Calculations on Cs4BiTaCl12 [R-3m] (-0.5% biaxial strain in the (0001) plane) with r2SCAN+D3(BJ)-ATM yield a hole mass (harmonic mean over directions) of 2.609 m_e, an energy relative to the unstrained cell of 0.119 meV/atom and a mean in-plane stress, positive in tension of -0.121 GPa. With DFT (PBE), we obtain for La4Se3S2O2 [Amm2] a hole mass (harmonic mean over directions) of 1.229 m_e. Calculations on Li6O2ClBr [P4/mmm, tetragonal] (+2% (001) biaxial strain, out-of-plane dimension fixed) with DFT (PBEsol) (remark: doubtful) yield a hole mass (harmonic mean over directions) of 1.153 m_e. Calculations on PtHfS4 [P2/m, monoclinic] ((100) plane strained biaxially by -1.2%) with r2SCAN+rVV10 yield a hole mass (harmonic mean over directions) of 0.647 m_e, an energy relative to the unstrained cell of 3.175 meV/atom and a mean in-plane stress, positive in tension of -1.989 GPa. Calculations on SnSSe [P3m1, trigonal] (uniaxial strain ∥ [1-100]: +2.4%, transverse dimensions constant) with PBE+D3(BJ) (remark: doubtful) yield a hole mass (harmonic mean over directions) of 0.676 m_e. Calculations on 15R-SiC [R3m] (+0.5% biaxial strain in the (0001) plane) with BLYP+D3(BJ) yield a hole mass (harmonic mean over directions) of 0.639 m_e. Experimentally, unstrained SiC (alpha, wurtzite, P63mc) has a hole mass of 1 m_e (300 K). Calculations on Ti3HfO8 [C222, orthorhombic] (uniaxially strained by +0.75% along [100]) with GFN1-xTB (tight binding) (remark: doubtful) yield a hole mass (harmonic mean over directions) of 3.728 m_e. Calculations on calcite-type GaBO3 [R-3c] (+3% biaxial strain in the (10-10) plane) with DFT-LDA (remark: doubtful) yield a hole mass (harmonic mean over directions) of 1.531 m_e. With DFT (PBE), we obtain for Zn2SeTe [P3m1, trigonal] a hole mass (harmonic mean over directions) of 0.204 m_e. Calculations on TiLaNO2 [Pmma, orthorhombic] with r2SCAN meta-GGA yield a hole mass (harmonic mean over directions) of 0.498 m_e. With DFT (PBEsol), we obtain for Si2GeO6 [C222, orthorhombic] ((001) plane strained biaxially by +1.5%) (remark: doubtful) a hole mass (harmonic mean over directions) of 2.801 m_e. Calculations on ZnMg5O6 [Cmmm, orthorhombic] with PBE+D4 yield a hole mass (harmonic mean over directions) of 0.842 m_e. Calculations on FeCrSc2O6 [R3, rhombohedral] with rev-vdW-DF2+U yield a hole mass (harmonic mean over directions) of 2.987 m_e and a largest spin moment on one atom of 4.273 μB. Calculations on Cd4Se3Te [Cm] with WC yield a hole mass (harmonic mean over directions) of 0.131 m_e. Calculations on Ge5STe4 [Cm, monoclinic] ((001) plane strained biaxially by +2.4%) with GLLB-SC yield a hole mass (harmonic mean over directions) of 0.304 m_e. Calculations on SnGeO2 [P4mm, tetragonal] with rVV10 yield a hole mass (harmonic mean over directions) of 1.298 m_e. Calculations on In2GeSiO7 [Cm, monoclinic] ((001) plane strained biaxially by +3.6%) with r2SCAN meta-GGA (remark: doubtful) yield a hole mass (harmonic mean over directions) of 1.667 m_e. With DFT (PBE), we obtain for SnZrBa2O6 [Fm-3m, cubic] (uniaxially strained by +1.5% along [111]) (remark: doubtful) a hole mass (harmonic mean over directions) of 1.245 m_e. With r2SCAN meta-GGA, we obtain for AlGaP2 [R3m, rhombohedral] (under 3 GPa) a hole mass (harmonic mean over directions) of 0.289 m_e. Calculations on In4TeSe2S [P3m1, trigonal] with PBE+D3(BJ) (remark: doubtful: the gap is so narrow that the bands may be inverted) yield a hole mass (harmonic mean over directions) of 0.177 m_e. With r2SCAN meta-GGA, we obtain for InGa3O6 [R3, rhombohedral] (remark: doubtful) a hole mass (harmonic mean over directions) of 1.512 m_e. Calculations on cubic SrTiO3 [Pm-3m] (+3% uniaxial strain along [111]) with DFT (PBE) yield a hole mass (harmonic mean over directions) of 1.193 m_e, an energy relative to the unstrained cell of 8.641 meV/atom and a uniaxial stress, positive in tension of 7.696 GPa. Calculations on WHfNa2O6 [C2, monoclinic] with DFT (PBE) (remark: doubtful) yield a hole mass (harmonic mean over directions) of 2.886 m_e. With DFT (PBEsol), we obtain for PbSe2O5 [P21/c, monoclinic] (uniaxially strained by -1% along [010]) a hole mass (harmonic mean over directions) of 1.462 m_e, an energy relative to the unstrained cell of 0.492 meV/atom and a uniaxial stress, positive in tension of -0.755 GPa.